First-principles data

crystal; symmetry; theory; volume [Å³ per atom]
CsRb2Br3; P-3m1; DFT-LDA; 39.0